Calculated properties

Compound & Space group & System & Theory & Adsorption energy of F by HSE06 [eV] \\
\hline
Th$_{7}$Zr$_{3}$O$_{20}$ & P$\bar{1}$, #2 & (001) slab & the study of adsorption in HSE06 (starting from r2SCAN's structures) & 1.57 \\
CaHfO$_{3}$ & R$\bar{3}$, #148 & (0001) slab & the study of adsorption in HSE06 (starting from r2SCAN's structures) & 1.77 \\
GaAl5O9 & P-3 & (0001) surface & the study of adsorption in HSE06 (starting from r2SCAN's structures) & 1.30 \\